First-principles data

intermetallic Nb2ReNi9 (#12) was studied in r²SCAN, where its volume equals 12 Å³ per atom.
TiNiTeO6 (#149) was studied in HSE, where its volume equals 11 Å³ per atom.
Within r²SCAN, intermetallic FeNiGa (#164) is found to have a volume of 12 Å³ per atom.
ScSb4Te2 (#166) was studied in r2SCAN+D4, where its volume equals 31 Å³ per atom.
intermetallic ZrMnAl (#63) was studied in r²SCAN, where its volume equals 17 Å³ per atom.
NaSr2CrO9SH (#152) was studied in GGA-PBEsol, where its volume equals 13 Å³ per atom.
Within r2SCANh, Bi3CuO6 (bismuth copper oxide) (#10) is found to have a volume of 15 Å³ per atom.
Ru8Al16H (ruthenium aluminum hydride) (#25) (non-spin-polarized) was studied in r²SCAN, where its volume equals 13 Å³ per atom.
Within r2SCAN+rVV10, V2Mo2O11 (vanadium molybdenum oxide) (#1) (non-spin-polarized) is found to have a volume of 13 Å³ per atom.
AgInZrF8 (silver indium zirconium fluoride) (#2) was studied in HSE, where its volume equals 13 Å³ per atom.
Within r²SCAN, ThCo15Zn7CuS32 (#160) is found to have a volume of 16 Å³ per atom.
Within r²SCAN, NbRh4Zn2Ga (P4/mmm) is found to have a volume of 14 Å³ per atom.